Calculated properties

Calculations on Cs2KMoF6 [Fm-3m] with r2SCAN+rVV10 yield a largest on-site spin moment of 2.562 μB.
Calculations on rhombohedral CdFeC₂O₆ [R3̄] (FM) with hybrid DFT (HSE06) yield a largest on-site spin moment of 3.711 μB.